Calculated properties

Compound	Space group	System	Theory	Surface energy [J/m²]
Sc3ZrN3	Cm	(101) surface	DFT-PBEsol	1.56